First-principles data

crystal; system; method; energy of substitution [eV]
cubic rubidium magnesium trichloride; Sb_Mg defect, 1 in 7; MACE-MPA-0 (machine-learned potential); 4.32